Crystal  System  Functional  Remark  Result
the aqueous cleavage of the Si-Ge bond of Si(GeH3)(OH)2-GeH3 (a cluster model of SiGe) by water (helped by F⁻)  3 further explicit waters, etchant at 1 mol/L, an alternative to the lowest path found, associative path  ωB97M-V/C-PCM//B3LYP-D4  this method missed its lab check; ωB97M-V's barriers for Ge and SiGe are far above those from measured etch rates  Gibbs free energy barrier at 25 °C (largest rise from the reactants or any preceding minimum) 52.9 kJ mol⁻¹
Pca2₁ ZrO2 with 12.5% Yb on cation sites, compensated by vacancies on 3.12% of O sites  unstressed, disorder represented by a single Zr28Yb4O62 quasirandom cell  DFT-HSE06  not checked against measurements; the polar phase is strongly distorted  unit-cell edge length a 5.257 Å; lattice constant b 5.099 Å; unit-cell dimension along the c axis 5.127 Å
molecule of O2 occupying an interstice in an amorphous oxide of In and Zn in the atomic ratio 1:1  site next to a void, relaxing at q = 0 to triplet O2 with no O–metal bonds  DFT-r2SCAN  a learned potential made the glass; not checked against measurements, and a related check on crystals missed; one site in one model; in a larger cell the conduction band may take its electrons  E_c − ε(2-/0) 0.78 eV; E_c − ε(2-/-) -0.17 eV
OsO4 + CH4 → OsO2(CH3O)(OH) (addition, gas phase)  -  PW6B95-D3(BJ)//ωB97X-D3(BJ)  not checked against measurements  ΔH_r(T = 298 K) -40.1 kJ mol⁻¹
a 5-atom Ru cluster on β-Si3N4(10-10) with 4.5 NH2 and 4.5 NH per nm²  lowest heaped or upright form  r2SCAN+rVV10  may include a change of the surface itself; an atom lies within the surface  minimum Ru-Ru interatomic distance in the cluster 2.28 Å; nearest-neighbour distance to surface N 2.19 Å; cluster net charge from Bader analysis -0.16 e; sum of the Hirshfeld spin moments of the cluster atoms 0.0 Bohr magnetons; metal–support adhesion energy of the whole cluster, with the free cluster held in its adsorbed shape (positive if bound) 4.64 eV
methylated amorphous SiO2 with 2.8 Si-CH3/nm² and 1.4 OH/nm² (model of SiOCH)  reaction O-H* + SiH3(NiPr2) → O-SiH2(NiPr2)* + H2 (SiH3(NiPr2) = (diisopropylamino)silane), 1.45 nm² of surface per supercell  optB88-vdW//r2SCAN+rVV10  not checked against measurements; one patch of a glass that a learned potential made; the slab may have a lower form  E(adsorbed products) − E(separated reactants) -1.87 eV; reaction energy between isolated reactants and isolated products -1.80 eV; energy of desorption of the volatile product 0.07 eV
ion-pair production in the gas phase (e + [MgBr2]2 → MgBr2⁺ + MgBr2⁻ + e)  -  B2GP-PLYP-D3(BJ)//ωB97X-D3(BJ)  not checked against measurements  0 K thermochemical limit for the reaction 10.97 eV
scandium-doped wurtzite AlN (41.7% of cation sites)  (0001) layer under equibiaxial strain of -3%, one Al28Sc20N48 special quasi-random cell, domain-wall-free polarity inversion through the h-BN-like layered structure  DFT (LDA)  -  spontaneous polarization P_s (half the switched charge along c) 121.1 μC/cm²
gaseous NbI  name: niobium monoiodide  ωB97M-V//ωB97X-D3(BJ)  not checked against measurements; probably a little low, as the bonds to iodine come out too short  VEA 1.09 eV
P-decorated Σ11 (113)[1-10] STGB of FCC Cu  on Cu sites, solute coverage 1.18 atoms/nm²  PBEsol + Landauer transport  the same calculation in r2SCAN missed its lab check on pure metals' clean boundaries; may not be converged  change in specific resistance relative to the clean grain boundary 0.111 fΩ m²; AR 0.176 fΩ m²; ⟨R⟩, average electron reflection probability 16.7 %; Landauer conductance divided by cross-sectional area 0.9477 ×10¹⁵ S/m²
4H-SiC(0001) slab whose top-layer Si atoms are each capped with a single H  etch step (*C)3SiH + F(g) → (*C)3Si• + HF(g) (F• taking H), simulation box with 0.98 nm² in-plane area  r2SCAN+rVV10  this method missed its lab check on barriers; a lower path may exist; no saddle was found; on the hexagonally stacked one of this polytype's two terraces; semilocal DFT tends to lower or remove radicals' barriers  activation energy E_a referenced to the path's starting point 0.00 eV; overall reaction barrier, taken as the greatest climb from any state to a later one on the energy profile including desorption 0.21 eV
amorphous Si2N2O with 1.7 NH2, 3.4 OH and 3.4 NH per nm²  etch step (*NH)2(*O)Si(OH) + HF(g) → (*NH)(*O)SiF(OH) + *NH2 (HF breaking the Si-N back bond, with a neighbouring group of the surface as the proton's relay), at the Si that starts bonded to O at 1.62, O at 1.66, N at 1.70 and N at 1.73 Å, whose 1.70 Å bond breaks, 1.18 nm² cell  r2SCAN+rVV10  one patch of a glass that a learned potential made; one site of one small amorphous model; the surface is metastable, as it has a lower form  computed E_gap (thin slab, incl. surface states, before reaction) 4.44 eV